Simulation summary

crystal; system; method; remark; ΔG‡(TS1) vs. separated reactants (Si–O formation + H transfer, 25 °C) [kJ mol⁻¹]
the aqueous cleavage of the Si-H bond of SiH2F-H by OH⁻; 3 further explicit waters, etchant at 1 mol/L, associative path; r2SCAN-D4/SMD//B3LYP-D4; "this method missed its lab check; no saddle was found, so a constrained structure stands in for it; in ωB97M-V/SMD it lies below a neighboring minimum, so is no barrier from that side"; 28.9